Crystal	Case	Method	Ge-F distance at the transition state (a bond that the reaction forms) [Å]	Ge-H distance at the transition state (a bond that the reaction forms) [Å]	Scissile F–H bond length in the transition structure [Å]	TS bond distance of the Ge–Ge bond cleaved in the reaction [Å]
Ge(100)-(2×1), with one H on each dimer atom	etch step (*Ge)2(*GeH)Ge(NH2) + HF(g) → (*Ge)2GeF(NH2) + *GeH2 (HF breaking the Ge-Ge dimer bond), 1.28 nm² cell	r2SCAN+rVV10	2.46	2.09	0.99	3.53